HfSiS(001) [P4/nmm] on top of TaN(100) [Fm$\bar{3}$m]; r²SCAN+rVV10; work of interfacial separation 1.12 J m⁻²; shortest nearest-neighbour distance across the interface 2.69 Å; contact potential difference Φ(HfSiS) − Φ(TaN) 1.52 eV
Fm-3m CaF2(110) on Fd-3m La2Zr2O7(110); r²SCAN+rVV10 with HSE06 band edges; valence-band edge of CaF$_{2}$ above that of La$_{2}$Zr$_{2}$O$_{7}$ -2.39 eV; conduction-band edge of CaF$_{2}$ above that of La$_{2}$Zr$_{2}$O$_{7}$ 1.56 eV
junction between GaN and In$_{0.1875}$Al$_{0.3125}$Ga$_{0.5}$N grown on GaN(10$\bar{1}$0); HSE06+SOC; conduction-band edge of In$_{0.1875}$Al$_{0.3125}$Ga$_{0.5}$N above that of GaN -0.155 eV; calculated bandgap of GaN 3.22 eV; calculated bandgap of In$_{0.1875}$Al$_{0.3125}$Ga$_{0.5}$N 3.18 eV
Fm-3m ThSe(100) on Fm-3m Cu(100), fit 2; r²SCAN+rVV10; work of interfacial separation 1.54 J m⁻²; shortest nearest-neighbour distance across the interface 2.61 Å; contact potential difference Φ(ThSe) − Φ(Cu) -1.50 eV
KNiF$_{3}$(100) [Pm$\bar{3}$m] on top of GaAs(100) [F$\bar{4}$3m]; r²SCAN+rVV10; work of interfacial separation 1.06 J m⁻²; shortest nearest-neighbour distance across the interface 1.96 Å; interface dipole (ID) 0.315 eV
I-42m Cu2CdSiTe4(001) on P4/nmm Bi2OS2(001); r²SCAN+rVV10; work of interfacial separation 0.439 J m⁻²; shortest nearest-neighbour distance across the interface 2.29 Å; interface dipole (ID) 0.445 eV
AlInAs$_{2}$(100) [P$\bar{4}$m2] [zincblende (110)] on top of LaLuO$_{3}$(001) [Pnma], coincidence cell 2; r²SCAN+rVV10; work of interfacial separation 2.03 J m⁻²; shortest nearest-neighbour distance across the interface 1.77 Å; interface dipole (ID) 2.02 eV
Ta$_{2}$Si(101) [I4/mcm]/BAs(110) [F$\bar{4}$3m] interface; r²SCAN+rVV10 with HSE06 band edges (remark: this method failed a lab check: a barrier's change between two metals on one substrate); electron injection barrier 1.31 eV; hole injection barrier 0.445 eV
W$_{0.75}$Mo$_{0.25}$Te$_{2}$/MoSe$_{2}$ vdW heterojunction; r²SCAN+rVV10 with HSE06 band edges; conduction-band edge of W0.75Mo0.25Te2 above that of MoSe2 0.155 eV
polar orthorhombic hafnia-structured HfO$_{2}$(110) with a Pd(001) overlayer; r²SCAN+rVV10 with HSE06 band edges; electron injection barrier 3.49 eV
HfSe$_{3}$(10$\bar{1}$) [P2$_{1}$/m] on top of CuInSe$_{2}$(101) [I$\bar{4}$2d], coincidence cell 2; r²SCAN+rVV10; work of interfacial separation 0.365 J m⁻²; shortest nearest-neighbour distance across the interface 2.41 Å; interface dipole (ID) 0.0171 eV
In2Se3-tet/PtO$_{2}$ vdW heterojunction; HSE06 with r²SCAN's spin-orbit shift; calculated bandgap of PtO$_{2}$ 3.43 eV; calculated bandgap of In$_{2}$Se$_{3}$-tet 1.50 eV
Lu3Si5 on CdZnTe2(001); r²SCAN with HSE06 band edges (remark: this method failed a lab check: a barrier's change between two contacts on one III–V crystal; this method failed a lab check: a barrier's change between two nitrides or other such compounds on Si or Ge); electron injection barrier 0.637 eV; hole injection barrier 0.840 eV
GaSb(110) [F$\bar{4}$3m] on top of Ca$_{4}$P$_{2}$O(001) [I4/mmm]; r²SCAN+rVV10; work of interfacial separation 0.493 J m⁻²; shortest nearest-neighbour distance across the interface 2.55 Å; interface dipole (ID) 2.22 eV
Mg$_{2}$SiO$_{4}$(100) [Pnma] on a TbPO$_{4}$(110) [I4$_{1}$/amd] substrate; r²SCAN+rVV10 with HSE06 band edges (remark: 4f levels left out); valence-band edge of Mg$_{2}$SiO$_{4}$ above that of TbPO$_{4}$ 0.468 eV; conduction-band edge of Mg$_{2}$SiO$_{4}$ above that of TbPO$_{4}$ -0.660 eV
NiAl(111) [Pm$\bar{3}$m]/YVO$_{4}$(100) [I4$_{1}$/amd] interface; r²SCAN+rVV10 with HSE06 band edges (remark: this method failed a lab check: a barrier's change between two metals on one substrate); electron injection barrier 0.306 eV; hole injection barrier 4.15 eV